DFT results

Formula; Symmetry; Method; Remark; Formation energy [eV per atom]
Ge₂NdPt₂; I4/mmm; mBEEF; -; -0.9
AgHfNi₄; F-43m; SCAN; doubtful: it includes the strain energy of another functional's geometry; -0.3